Simulation summary

When the etch step (*O)2SiCl2 + HCl(g) → (*O)SiCl3 + *OH (HCl breaking the Si-O back bond; once the site has reacted with 1 HCl) on α-cristobalite SiO2(101) with 4.9 single silanols per nm² (1.63 nm² cell) is calculated with transition-state theory on HSE06-D3(BJ)//r²SCAN+rVV10 (remark: r2SCAN+rVV10 missed its lab check on barriers), the log10 of the rate of passage through the TS in s⁻¹ per free site from the gas-phase reactant at 1 Torr and 25 °C is -22.2, the log10 of the rate of passage through the TS in s⁻¹ per free site from the gas-phase reactant at 1 Torr and 250 °C is -11.8, the log10 of the rate of passage through the TS in s⁻¹ per free site from the gas-phase reactant at 1 Torr and 600 °C is -6.3, the log₁₀ of the surface reaction rate constant k (s⁻¹) from the adsorbed state at 25 °C is -18.8, the log₁₀ of the surface reaction rate constant k (s⁻¹) from the adsorbed state at 250 °C is -5.6 and the log₁₀ of the surface reaction rate constant k (s⁻¹) from the adsorbed state at 600 °C is 1.4.
We ran transition-state theory on HSE06-D3(BJ)//r²SCAN+rVV10 on the etch step (*Ge)2(*GeH)GeH + N2O(g) → (*Ge)2GeH-O-*GeH + N2(g) (N2O inserting O into the Ge-Ge dimer bond) on Ge(100)-(2×1), with one H on each dimer atom (1.28 nm² cell) (remark: r2SCAN+rVV10 missed its lab check on barriers; a lower path may exist) and found that its log10 of the rate of passage through the TS in s⁻¹ per free site from the gas-phase reactant at 1 Torr and 25 °C is -25.9, its log10 of the rate of passage through the TS in s⁻¹ per free site from the gas-phase reactant at 1 Torr and 250 °C is -13.5, its log10 of the rate of passage through the TS in s⁻¹ per free site from the gas-phase reactant at 1 Torr and 600 °C is -6.8, its log₁₀ of the surface reaction rate constant k (s⁻¹) from the adsorbed state at 25 °C is -19.0 and its log₁₀ of the surface reaction rate constant k (s⁻¹) from the adsorbed state at 250 °C is -5.8.